We ran PBE on a slab cut parallel to the (001) plane of strontium monotelluride (SrTe) (about 13 Å thick, with barium in place of the outermost strontium) and found that its calculated Eg (direct) is 1.607 eV.
When the SnBaS₂ (010) surface (space group P2₁/c) (12.5 Å thick) is calculated with HSE06@PBE, the calculated Eg (direct) is 2.723 eV. As measured, bulk SnBaS2 (monoclinic, P21/c) has a band gap of 2.4 eV.
When the Hg₂SeTe (110) surface (space group Pmc2₁) (7.7 Å thick) is calculated with PBEsol, the calculated Eg (direct) is 0.591 eV.
We ran PBE+D3(BJ) on the BiTlSeTe (11-20) surface (space group R3m) (8.7 Å thick) and found that its calculated Eg (direct) is 0.999 eV.